Computed values

Crystal	Symmetry	Method	Result
Zn7Ga6	R-3m, No. 166	r2SCAN meta-GGA	Zn 3d PDOS at EF (states/eV/Zn atom) 0.011; Ga 4s PDOS at EF (states/eV/Ga atom) 0.12; Ga 4p PDOS at EF (states/eV/Ga atom) 0.33
SrZnGaGe2	I-4m2, No. 119	r2SCAN meta-GGA	Sr 4d PDOS at EF (states/eV/Sr atom) 0.18; Zn 3d PDOS at EF (states/eV/Zn atom) 0.009; Ga 4s PDOS at EF (states/eV/Ga atom) 0.089; Ga 4p PDOS at EF (states/eV/Ga atom) 0.26; Ge 4s PDOS at EF (states/eV/Ge atom) 0.071; Ge 4p PDOS at EF (states/eV/Ge atom) 0.18
HfZrTiIn	P4/nmm, No. 129	r2SCAN meta-GGA	Hf 5d PDOS at EF (states/eV/Hf atom) 0.95; Zr 4d PDOS at EF (states/eV/Zr atom) 0.71; Ti 3d PDOS at EF (states/eV/Ti atom) 1.36; In 5s PDOS at EF (states/eV/In atom) 0.043; In 5p PDOS at EF (states/eV/In atom) 0.41
Cu2PdGe	I-4m2, No. 119	r2SCAN meta-GGA	Cu 3d PDOS at EF (states/eV/Cu atom) 0.16; Pd 4d PDOS at EF (states/eV/Pd atom) 0.29; Ge 4s PDOS at EF (states/eV/Ge atom) 0.11; Ge 4p PDOS at EF (states/eV/Ge atom) 0.54
Y2Rh6BC	Fm-3m	r2SCAN meta-GGA	Y 4d PDOS at EF (states/eV/Y atom) 0.044; Rh 4d PDOS at EF (states/eV/Rh atom) 1.02; B 2p PDOS at EF (states/eV/B atom) 0.020; C 2p PDOS at EF (states/eV/C atom) 0.018
Rh3PtGa4	I4/mmm	r2SCAN meta-GGA	Rh 4d PDOS at EF (states/eV/Rh atom) 0.82; Pt 5d PDOS at EF (states/eV/Pt atom) 0.36; Ga 4s PDOS at EF (states/eV/Ga atom) 0.089; Ga 4p PDOS at EF (states/eV/Ga atom) 0.24
Pt9AgZn2	P4/mmm, No. 123	r2SCAN meta-GGA	Pt 5d PDOS at EF (states/eV/Pt atom) 0.87; Ag 4d PDOS at EF (states/eV/Ag atom) 0.14; Zn 3d PDOS at EF (states/eV/Zn atom) 0.011
Pd3PtCu6	P21/m	r2SCAN meta-GGA	Pd 4d PDOS at EF (states/eV/Pd atom) 0.17; Pt 5d PDOS at EF (states/eV/Pt atom) 0.25; Cu 3d PDOS at EF (states/eV/Cu atom) 0.12
Nb4VRu5	P4/mmm, No. 123	r2SCAN meta-GGA	Nb 4d PDOS at EF (states/eV/Nb atom) 1.06; V 3d PDOS at EF (states/eV/V atom) 0.88; Ru 4d PDOS at EF (states/eV/Ru atom) 0.76
MoNiPt14	P4/mmm, No. 123	r2SCAN meta-GGA	Mo 4d PDOS at EF (states/eV/Mo atom) 1.08; Ni 3d PDOS at EF (states/eV/Ni atom) 1.06; Pt 5d PDOS at EF (states/eV/Pt atom) 1.07
Y4SbAsSe2	P2/m, No. 10	r2SCAN+rVV10	Y 4d PDOS at EF (states/eV/Y atom) 0.59; Sb 5s PDOS at EF (states/eV/Sb atom) 0.003; Sb 5p PDOS at EF (states/eV/Sb atom) 0.11; As 4s PDOS at EF (states/eV/As atom) 0.004; As 4p PDOS at EF (states/eV/As atom) 0.073; Se 4p PDOS at EF (states/eV/Se atom) 0.070
Sc3NbRu4	I4/mmm	r2SCAN meta-GGA	Sc 3d PDOS at EF (states/eV/Sc atom) 0.25; Nb 4d PDOS at EF (states/eV/Nb atom) 0.41; Ru 4d PDOS at EF (states/eV/Ru atom) 0.27
VNi6	R-3m, No. 166	r2SCAN meta-GGA	V 3d PDOS at EF (states/eV/V atom) 1.12; Ni 3d PDOS at EF (states/eV/Ni atom) 0.77
Hf2Au6In	C2/m, No. 12	r2SCAN meta-GGA	Hf 5d PDOS at EF (states/eV/Hf atom) 0.50; Au 5d PDOS at EF (states/eV/Au atom) 0.048; In 5s PDOS at EF (states/eV/In atom) 0.056; In 5p PDOS at EF (states/eV/In atom) 0.13
Ca2RuRh3Si4	P-4m2, No. 115	r2SCAN meta-GGA	Ca 3d PDOS at EF (states/eV/Ca atom) 0.27; Ru 4d PDOS at EF (states/eV/Ru atom) 0.52; Rh 4d PDOS at EF (states/eV/Rh atom) 0.26; Si 3p PDOS at EF (states/eV/Si atom) 0.23
ordered Mg0.8Zn0.2In	P-1, No. 2	r2SCAN meta-GGA	Zn 3d PDOS at EF (states/eV/Zn atom) 0.007; In 5s PDOS at EF (states/eV/In atom) 0.11; In 5p PDOS at EF (states/eV/In atom) 0.37
La5Mg4Ga4	I4/m	r2SCAN meta-GGA	La 5d PDOS at EF (states/eV/La atom) 0.95; La 4f PDOS at EF (states/eV/La atom) 0.089; Ga 4s PDOS at EF (states/eV/Ga atom) 0.023; Ga 4p PDOS at EF (states/eV/Ga atom) 0.46
Ca2SnS	R-3m	r2SCAN+rVV10	Ca 3d PDOS at EF (states/eV/Ca atom) 0.096; Sn 5s PDOS at EF (states/eV/Sn atom) 0.022; Sn 5p PDOS at EF (states/eV/Sn atom) 0.43; S 3p PDOS at EF (states/eV/S atom) 0.003
Mg2CoIrP2	Ibam, No. 72	r2SCAN meta-GGA	Co 3d PDOS at EF (states/eV/Co atom) 0.56; Ir 5d PDOS at EF (states/eV/Ir atom) 0.38; P 3p PDOS at EF (states/eV/P atom) 0.31
La4AgSnO	Cmcm, No. 63	r2SCAN meta-GGA	La 5d PDOS at EF (states/eV/La atom) 0.65; La 4f PDOS at EF (states/eV/La atom) 0.065; Ag 4d PDOS at EF (states/eV/Ag atom) 0.036; Sn 5s PDOS at EF (states/eV/Sn atom) 0.006; Sn 5p PDOS at EF (states/eV/Sn atom) 0.10; O 2p PDOS at EF (states/eV/O atom) 0.020
Ba6PdPtAu2	R3, No. 146	r2SCAN meta-GGA	Ba 5d PDOS at EF (states/eV/Ba atom) 0.49; Pd 4d PDOS at EF (states/eV/Pd atom) 0.045; Pt 5d PDOS at EF (states/eV/Pt atom) 0.050; Au 5d PDOS at EF (states/eV/Au atom) 0.015
WPd12Ga3	P4/mmm, No. 123	r2SCAN meta-GGA	W 5d PDOS at EF (states/eV/W atom) 0.86; Pd 4d PDOS at EF (states/eV/Pd atom) 0.44; Ga 4s PDOS at EF (states/eV/Ga atom) 0.13; Ga 4p PDOS at EF (states/eV/Ga atom) 0.16
La4O3N	Cmmm, No. 65	r2SCAN meta-GGA	La 5d PDOS at EF (states/eV/La atom) 0.56; La 4f PDOS at EF (states/eV/La atom) 0.14; O 2p PDOS at EF (states/eV/O atom) 0.043; N 2p PDOS at EF (states/eV/N atom) 0.051
Y4PSe3	I4/mmm, No. 139	r2SCAN meta-GGA	Y 4d PDOS at EF (states/eV/Y atom) 0.62; P 3p PDOS at EF (states/eV/P atom) 0.067; Se 4p PDOS at EF (states/eV/Se atom) 0.058